First-principles data

With DFT (PBEsol), we obtain for a 4-atom Ti cluster on Ag(111) (lowest form found, unreacted with the surface) (remark: the same calculation in r2SCAN+rVV10 missed its lab check) a binding energy per atom relative to isolated adatoms (positive = bound) of 1.19 eV, a single-atom removal energy, referenced to an isolated adatom on the surface of 1.55 eV, a formation energy per atom relative to the bulk metal of 1.55 eV, an E_bind per atom, free-atom reference (positive = stable) of 4.28 eV and an E_2 + E_2 − E_N (adsorbed clusters, N the total number of atoms) of 1.79 eV.

Calculations on the transition state for the abstraction channel leading to Ga(CH2)(CH3)2 + CHF3 in the gas-phase reaction of Ga(CH3)3 with CF3 (S = 1/2 pathway) with ωB97X-D3(BJ) yield an imaginary frequency ν‡ (absolute value) of 1640 cm^-1, a Hirshfeld charge of the first reactant fragment of 0.04 e and an excess of spin-up over spin-down electrons on the first reactant's atoms of 0.49.

With HSE06 hybrid DFT, we obtain for the Ge-Zr pair (Ge_Al–Zr_Al) in α-alumina [R-3c, no. 167] (charge -1, spin 1/2, about C3 symmetry, nucleus: O with 4 Al at 1.86 to 1.98 Å, 3.03 Å from the atom with the most spin, mean of 3 alike) a ¹⁷O A_iso of -18.4 MHz, an anisotropic ¹⁷O hyperfine coupling constant b (A∥ = a + 2b) of -2.25 MHz, an e²qQ/h for ¹⁷O of 2.25 MHz, a η of 0.42, a site spin magnetisation (Voronoi-cell integration) of 0.027 electrons and a PAW-sphere s spin population of the atom of 0.002 electrons.

Calculations on O on P's site next to Si on Ga's site in zinc-blende GaP [F-43m] (charge 0, Cs symmetry, local vibrational mode: the 4th highest of 6, in a phonon gap) with r2SCAN meta-GGA yield a mode KE fraction on one P (2.38 Å from defect Si) of 0.31, a fractional contribution of the defect's oxygen atom to the kinetic energy of the mode of 0.21, a mode KE fraction on one P at 2.27 Å from defect Si (higher of 2 values) of 0.07, a fraction of the mode's kinetic energy on a P atom 2.27 Å from the defect's Si atom (smaller fraction of 2 such atoms) of 0.07, a fractional contribution of the defect's silicon atom to the kinetic energy of the mode of 0.06 and a mode KE fraction on one Ga (1.97 Å from defect O) of 0.03.

With HSE06-D3(BJ)//r2SCAN+rVV10, we obtain for the reaction Cu(hfac)* → Cu vacancy + Cu(hfac)(g) at a top Cu atom (originally bonded to 3 Cl) on CuCl (110) surface (in-plane supercell area: 1.60 nm2) (remark: not checked against measurements; the whole slab distorted, so it may not be the real surface) an E_des of the etch product of 2.01 eV.

Calculations on Al-doped CdTe (F-43m, 4.5×10²⁰ cm⁻³, 3.12% of Cd sites substituted) (periodic doping, neutral charge state, lattice vectors held at pristine r2SCAN+rVV10 values, SOC off) with TASK on r2SCAN geometries (remark: not checked against measurements) yield an ε_F − ε_c for rigid undoped-host bands at matched electron concentration of 0.881 eV and a density of states at E_F with the host bands unperturbed and E_F shifted to give the same electron concentration of 1.6e+21 per eV per cm³.

Calculations on HF2⁻-mediated Si–N bond breaking in the Si(NH2)3-NH2 cluster model of silicon nitride in water (associative pathway, 4 additional explicit waters, etchant concentration 1 mol/L) with ωB97M-V/SMD//B3LYP-D4 (remark: this method missed its lab check) yield a reactant-complex free energy at 25 °C, referenced to the free reactants of 10.0 kJ/mol, a G(TS1) − G(separated reactants) for Si–F formation at 25 °C of 31.5 kJ/mol, a free energy ΔG of the reaction intermediate referenced to infinitely separated reactants (adduct, 25 °C) of -25.0 kJ/mol, a ΔG‡(TS2) with respect to the separated reactants for Si–N bond scission at 25 °C of -1.1 kJ/mol and a product-complex free energy at 25 °C, referenced to the free reactants of -75.7 kJ/mol.

With PBE0-D3(BJ)/SMD//B3LYP-D4 with no outer waters, we obtain for the aqueous-phase complexation reaction Zr(OH)4(H2O)2 + C4H7NO4 ⇌ Zr(C4H5NO4)(OH)2(H2O)2 + 2 H2O (ligand, in any protonation state: L-aspartate) (remark: not checked against measurements, and ωB97M-V/SMD's mean absolute error on binding constants is 9.3 log units) a decimal logarithm of the equilibrium constant K at 25 °C of 7.7.

With harmonic transition-state theory on RPBE//rev-vdW-DF2, we obtain for the reaction TiCl4* → TiCl3* + Cl* on Al-terminated γ-TiAl(110) precovered with 6.6 C2H5 per nm² (periodic surface cell of 1.37 square nanometres) (remark: the saddle has no imaginary mode on a rigid slab; the surface itself rearranges; the layer rearranges into a higher form than its reference, and a lower one may exist; may include a further rebuilding of the surface; may be too fast, as any rise to the separated fragments isn't counted) a log10(s_r) at 300 °C, with s_r the reactive sticking coefficient without blocking by the layer of -26.5.

With r2SCAN+rVV10, we obtain for the band of the O-H stretch of hydrogen-bonded OH bonded to Ga and In (one mode per cell) at the reacting site after the step O-H* + O-MoO2Cl* → (O)2MoO2* + HCl (earlier: MoO2Cl2 binds at O-H and loses Cl as HCl) on amorphous InGaZnO4 with 6.9 OH per nm² (1.2 nm² cell) (remark: such values missed their lab check in r2SCAN+rVV10; one small patch, and a learned potential made the glass; the product may have lower forms) a harm. freq. of 3470 cm^-1 and an ω_harm (D in place of H) of 2527 cm^-1.

With r2SCAN + transition-state theory with a kT/h prefactor, we obtain for a Ge•(Si₂Ge) dangling bond near the relaxed Si0.5Ge0.5(001)/SiO2 boundary (0.5 Å into the Si0.5Ge0.5 from interface 2, total charge 0, reaction: Ge-H + HCl → Ge-Cl + H2) (remark: one path at one site in one model; the start differs between HSE06 and r2SCAN; not checked against measurements) a log10 of the ZPE-corrected forward rate constant in s⁻¹ at 125 °C of 5.7 and a log10 of the ZPE-corrected forward rate constant in s⁻¹ at 400 °C of 8.9.

Calculations on the reaction N2H4* → NH2NH* + H* on Ru(0001) precovered with 9.8 CO per nm² (1.02 nm² cell) with harmonic transition-state theory on r2SCAN+rVV10//rev-vdW-DF2 (remark: the same calculation in rev-vdW-DF2 missed its lab check on clean surfaces' barriers) yield a log10 k_fwd (s⁻¹) at 200 °C of 2.0, a log10 k_fwd (s⁻¹) at 300 °C of 4.0, a log10 k_fwd (s⁻¹) at 400 °C of 5.4 and a lg(k_rev/s⁻¹) at 300 °C, site-normalised, unit coverages of -1.4.

With r2SCAN meta-GGA, we obtain for an O atom (bonded to 1 In, 1 Ga and 2 Zn; 2.93 Å from the defect) at interstitial H (charge +1; as a hydroxyl; nearest metals Zn at 2.3 Å, Ga at 2.4 Å, Zn at 2.5 Å, Ga at 2.6 Å and Zn at 3.1 Å) in amorphous phase of In-Ga-Zn-O with 1:1:4 cation stoichiometry (remark: such values missed their lab check; a learned potential made the glass; includes a lasting rearrangement of the glass) a ¹⁷O NMR quadrupolar coupling parameter C_Q of 1.91 MHz and a quadrupole asymmetry parameter η of 0.35.

Calculations on a C atom (bonded to 2 H, C and Zn, and to Zr of the surface) of intact adsorbed ZnEt2 on hydroxylated monoclinic ZrO2(-111), with 4.5 bridging OH per nm² (coverage 0.75 per nm²) with HSE06 ΔSCF on r2SCAN+rVV10 geometries (remark: its lab check passed, but had no case like this; a bond of the surface opens) yield a C 1s BE (vs. E_vac of the adsorbate-free surface, one-point calibration to experiment) of 288.28 eV.

With PBE0-D3(BJ)/SMD//B3LYP-D4 with no outer waters, we obtain for the aqueous conversion of [Fe(C10H12N2O8)]²⁻ (distorted octahedral, quintet, ligand bound by 2 amine N and 4 carboxyl O) to [Fe(C10H12N2O8)(H2O)]²⁻ (octahedral, quintet, ligand bound by 2 amine N and 3 carboxyl O) (balanced by liquid water; ligand, in any protonation state: ethylenediaminetetraacetate) (remark: not checked against measurements) a ΔG°(25 °C) of 18.3 kJ/mol.

With RPBE on rescaled r2SCAN geometries, we obtain for Os2Al3 [I4/mmm] (remark: not checked against measurements) a bulk ballistic conductance per unit area along [110] at room temperature of 0.557 ×10¹⁵ S/m².